First-principles data

Compound	Space group	System	Theory	Remark	Result
Si	-	pair made of a substitutional platinum impurity and a substitutional nitrogen impurity, charge 0, spin 1/2, about C1 symmetry, nucleus: Si with 1 Pt at 2.34 Å and 3 Si at 2.35 to 2.40 Å, 2.34 Å from the atom with the most spin	DD-PBE0 on HSE06 geometries	this charge is never the stable one; the isotropic part lacks core polarization	isotropic hyperfine constant a(²⁹Si) -35.6 MHz; ²⁹Si anisotropic HFCC A$_{aniso}$ (A∥ = A$_{iso}$ + 2A_aniso) -6.51 MHz
an O vacancy near the interface of orthorhombic Hf0.5Zr0.5O2(100) on amorphous SiO2	-	0.4 Å into the orthorhombic Hf0.5Zr0.5O2 from interface 2, at a site bonded to 1 Hf + 1 Zr	HISS	one site in one model; the same calculation in HSE06 missed its lab check	ε(+2/0) − E$_{VBM}$ (orthorhombic Hf$_{0.5}$Zr$_{0.5}$O$_{2}$) 5.24 eV
lone Cu adatom on the Ni-alloyed Co(0001) surface, with Ni in 25% of top-layer sites	-	-	r2SCAN+rVV10	this method missed its lab check on metal adatoms; the added element's arrangement is assumed	adatom binding energy relative to the free atom (negative = bound) -3.299 eV
gaseous SiHMe2Cl	-	name: chlorodimethylsilane	binary-encounter-Bethe (BEB) theory on Hartree-Fock orbitals with an ωB97M-V threshold	not checked against measurements	maximum total ionisation cross section by electron impact 12.4 Å²; electron ionization (EI) cross-section peak energy 70 eV
the reaction SiBr2CH3* → CH3* + SiBr2* on Si-terminated C49-TiSi2(021) (axes a < c < b)	-	-	harmonic transition-state theory on RPBE//rev-vdW-DF2	a lower path, on which other bonds change too, may exist	log₁₀ of the forward rate constant k$_{f}$ (s⁻¹) at 200 °C -5.2; log₁₀ of the forward rate constant k$_{f}$ (s⁻¹) at 300 °C -2.1; log₁₀ of the forward rate constant k$_{f}$ (s⁻¹) at 400 °C 0.1; log₁₀(k_−1/s⁻¹), reverse step, per site with θ = 1 for each reacting adsorbate, T = 300 °C -3.8
gaseous GaMe(NHMe)⁺	-	singlet, cation of: methyl(methylamido)gallium	ωB97X-D3(BJ)	-	Ga partial atomic charge (Hirshfeld) 0.86 e; Hirshfeld charge on the CH₃ ligand 0.09 e; Hirshfeld charge on the methylamido ligand 0.05 e
amorphous SiO$_{2}$ film surface with an areal OH density of 4.1/nm²	-	butyltrihydroxysilane adsorbed, slab cell with a surface area of 1.45 nm²	r2SCAN+rVV10	not checked against measurements; one patch of a glass that a learned potential made; the slab has a lower form	energy change on adsorption of the intact molecule (negative if bound) -1.39 eV
O-substituted wurtzite AlN (anion-site fraction 6.25%) with compensating cation vacancies (cation-site fraction 2.08%)	-	(0001) thin film biaxially strained by 0%, Al$_{47}$N$_{45}$O$_{3}$ simulation cell	r2SCAN+rVV10	-	effective coordination number (ECN) of Al 4.0; mean bond length around Al 1.882 angstrom; effective coordination number (ECN) of N 4.0; mean bond length around N 1.886 angstrom; effective coordination number (ECN) of O 3.0; mean bond length around O 1.818 angstrom
aqueous conversion of [Cu(C3H4N2)(H2O)3]⁺ (roughly seesaw, singlet, ligand bound by 1 ring N, protonated at ring N) to [Cu(C3H4N2)(H2O)2]⁺ (T-shaped, singlet, ligand bound by 1 ring N, protonated at ring N)	-	balanced by liquid water; ligand, in any protonation state: pyrazole	ωB97M-V/SMD//B3LYP-D4 with no outer waters	not checked against measurements	standard Gibbs energy change (ΔG°, 25 °C) -8.2 kJ mol⁻¹
α-Al$_{2}$O$_{3}$	R$\bar{3}$c, No. 167	aluminum-site cobalt, minimum-energy configuration at every charge state	HSE06 hybrid DFT	not checked against measurements	ΔV$_{rel}$ (q = -1, E$_{F}$ = E$_{V}$) 5.8 Å^3; ΔV$_{rel}$ (q = -1, E$_{F}$ = E$_{C}$) -2.4 Å^3
otherwise hydrogen-terminated 4H-SiC(000$\bar{1}$) surface with steps one bilayer high	-	reaction B(CH3)3(g) → B(CH3)2* + CH3* (dissociative adsorption; B(CH3)2 goes to the C atom and CH3 to the Si atom) at an atom of a step's edge and a top atom bonded to it (bare Si and bare C), lateral cell area of 2.62 nm²	HSE06-D3(BJ)//r2SCAN+rVV10	not checked against measurements	precursor-state adsorption energy before reaction (negative = bound) -1.09 eV; reaction energy ΔE, separated reactants → product -3.02 eV
β-Si$_{3}$N$_{4}$(0001) (NH$_{2}$: 6.0 nm⁻², NH: 6.0 nm⁻²)	-	band of the rock of CH3 bonded to Si (mixed with the bend of NH bonded to two Si; the 3rd highest in wavenumber of 3 such; 2 modes per cell) at the reacting site after the step N-H* + SiMe3Cl → N-SiMe3* + HCl, A$_{cell}$ = 1.5 nm²	DFT (PBEsol)	not checked against measurements; the product may have lower forms; less sure, as it couples to atoms that were held; rough, from few k-points	IR intensity per cell summed over both in-plane directions 6.7 km/mol